## Rb$_{2}$ThCl$_{8}$ [C2/m]
r2SCAN+rVV10 results
electron effective mass: 40.00 electron masses

## KHgAsCl$_{6}$ [P312]
r2SCAN+rVV10 results
electron effective mass: 1.00 electron masses

## K$_{3}$NaBr$_{4}$ [Cmmm]
r2SCAN+rVV10 results
electron effective mass: 0.38 electron masses

## LiCa$_{2}$NS [P4/mmm]
DFT (r2SCAN) results
electron effective mass: 0.46 electron masses

## Fr$_{2}$RbRuF$_{6}$ [Fm$\bar{3}$m]
DFT (r2SCAN) results
electron effective mass: 15.00 electron masses

## Tl$_{3}$ZrF$_{7}$ [R3m]
DFT (r2SCAN) results
electron effective mass: 0.78 electron masses

## TeSe [P1]
r2SCAN+rVV10 results
electron effective mass: 0.15 electron masses

## SrNi2Fe(PO4)3 [Imma]
r2SCAN+U results
electron effective mass: 46.00 electron masses

## Hg4MnTe5 [I-4]
r2SCAN+rVV10 results
electron effective mass: 0.05 electron masses

## NaAuBr$_{4}$·2H$_{2}$O [Pnma]
r2SCAN+rVV10 results
electron effective mass: 0.74 electron masses

## Rb2RhTe3O12 [R-3m]
DFT (r2SCAN) results
electron effective mass: 9.30 electron masses

## RbCo$_{2}$ScBr$_{8}$ [C2/m]
r2SCAN+U+rVV10 results
electron effective mass: 13.00 electron masses

## La4Co3O9 [Pnma]
r2SCAN+U results
electron effective mass: 1.90 electron masses

## Ba$_{2}$PtSe [P4/mmm]
r2SCAN+rVV10 results
electron effective mass: 0.34 electron masses

## InTiVI6 [C2]
r2SCAN+U+rVV10 results
electron effective mass: 5.00 electron masses

## Heusler Ru$_{2}$CrSn
hybrid DFT (HSE06) results
electron effective mass: 1.40 electron masses